Calculated properties

Crystal & Symmetry & Functional & Cell volume per atom [Å³/atom] \\
\hline
Rb2CuMgAlTe4 & C222 & r2SCAN+rVV10 & 32 \\
tetragonal Ni2Mn2Th5N9 & I4/mmm & r2SCAN+rVV10 & 14 \\
monoclinic Ni2AlSi & P2_1 & r2SCAN meta-GGA & 11 \\
monoclinic La4Mn3O12 & C2/m & r2SCAN meta-GGA & 12 \\
monoclinic Rb5SiO4(OH) & C2/m & r2SCAN meta-GGA & 19 \\
trigonal Ru3B & P-3m1 & r2SCAN meta-GGA & 12 \\
monoclinic KSbO2 & C2/c & r2SCAN+rVV10 & 18 \\
monoclinic Be13C5N2 & C2 & r2SCANh & 7 \\
tetragonal Ti12Mo4N15 & I4/mmm & r2SCAN meta-GGA & 10 \\
monoclinic InGaZrSn4O13 & C2/m & HSE06 hybrid DFT & 13 \\
rhombohedral PbLu15Bi15PdO48 & R3 & r2SCANh & 15 \\
tetragonal Sr6MgFe2WO14 & P4/n & r2SCAN meta-GGA & 13 \\
ThOs2P2 & P4/nmm & r2SCAN meta-GGA & 17 \\
trigonal Zn36SiSe35 & P31m & r2SCAN meta-GGA & 23 \\
Ca7Ag24BeF48 & Cm & r2SCAN meta-GGA & 15 \\
NiPdGe & P4/nmm & r2SCAN meta-GGA & 13 \\
hexagonal Sc2Tc3Si & P6_3/mmc & r2SCAN meta-GGA & 16 \\
monoclinic CsBaBi2Nb3O12 & Cm & r2SCAN meta-GGA & 16 \\
rhombohedral Hf2TaNbC4 & R-3m & DFT (PBEsol) & 12 \\
trigonal Pt2Ti13N12 & P-3m1 & r2SCAN meta-GGA & 10 \\
tetragonal Pb3O2(OH)2·H2O & P4_2/nmc & vdW-DF-cx & 16 \\
hexagonal LuAl26B54 & P6/mmm & DFT (PBEsol) & 9 \\
rhombohedral TlIn(BO3)2 & R-3 & r2SCAN+rVV10 & 11 \\
tetragonal AlSF & P4_2/mmc & r2SCAN meta-GGA & 14 \\